Compound & Symmetry & Case & Theory & Remark & Result \\
\hline
OsO2 & P42/mnm & (001) surface, 8.0 Å film & DFT-PBEsol & - & work function Φ 4.11 eV \\
CoNiB2 & Amm2 & (010) surface, 5.7 Å film & DFT-PBEsol & - & calculated band gap E$_g$ 0.00 eV \\
MgTi$_2$O$_4$ & I4$_1$/amd, #141 & - & DFT (r2SCAN) & - & cell length a 5.984 Å; unit-cell parameter c 8.462 Å \\
Bi$_3$Se$_4$ & R$\bar{3}$m, #166 & 2D sheet, 1 ML & PBE+D3(BJ) & - & enthalpy of formation -0.27 eV/atom \\
MgYTl & P$\bar{6}$2m, #189 & Al$_{\mathrm{Mg}}$ defect, dopant: Al, 16.7% & SCAN & - & electronic DOS in a window of about ±0.4 eV centered on the Fermi energy 0.358 states/eV per atom \\
ordered FeS$_{0.5}$Se$_{0.5}$ & P4mm, #99 & - & DFT (LDA) & - & electronic DOS in a window of about ±0.2 eV centered on the Fermi energy 0.650 states/eV per atom; average electron speed at the Fermi level 2.777 10⁵ m/s \\
LiAg$_3$ & P6$_3$/mmc, #194 & Cu$_{\mathrm{Li}}$ defect, dopant: Cu, 25% & DFT-PBE & doubtful & electronic DOS in a window of about ±0.4 eV centered on the Fermi energy 0.288 states/eV per atom \\
TiMoGe$_2$Si$_2$(100) slab & C2, #5 & 4.2 Å slab & DFT-PBEsol & - & average nearest-neighbor distance ⟨d$_{NN}$⟩ 2.557 Å; slab thickness between the outermost nuclei 3.068 Å; smallest interatomic separation 2.534 Å \\